Computed values

We ran r²SCAN on high quartz (silica) and found that its energy relative to the I41/amd phase is -25.89 meV/atom.
We ran vdW-DF-C09 on MoGa (space group R3̄m) (remark: doubtful: it includes the strain energy of another functional's geometry) and found that its energy relative to the I41/amd phase is -99.43 meV/atom.
When copper thiochromite (CuCr₂S₄) (space group P2/m) is calculated with SCAN (remark: doubtful: it includes the strain energy of another functional's geometry), the energy relative to the I41/amd phase is 121.7 meV/atom.
When HfZrO4 (space group P21/c) is calculated with r²SCAN, the energy relative to the I41/amd phase is -20.38 meV/atom.